{"formula": "diamond cubic Si", "case": "substitutional Cd, charge -1, spin 1/2, about Cs symmetry, nucleus: Si with 4 Si at 2.36 Å, 5.84 Å from the atom with the most spin, mean of 2 alike", "xc": "r2SCAN on HSE06 geometries", "remark": "sensitive to the k-mesh; the isotropic part lacks core polarization", "isotropic hyperfine interaction with the ²⁹Si nucleus [MHz]": -9.36, "anisotropic ²⁹Si hyperfine constant b (A∥ = a + 2b) [MHz]": -1.95}